Computed values

## uncovered (111) face of rhodium, surface Rh atom (bonded to H and 9 Rh; level with the adsorbate-free surface's top heavy atom; one of 2 alike) beside reacted EtSH (split into C2H5S (on Rh) and H (on Rh)), adsorption density 1.01 nm⁻²
PBEsol ΔSCF on r2SCAN+rVV10 geometries results
remark: its lab check passed, but had no case like this; other products may be lower
binding energy Eb of the rhodium 3d5/2 level with respect to the Fermi energy after calibration to one experimental line: 306.80 eV
Rh 3d5/2 CLS relative to the substrate component: -0.42 eV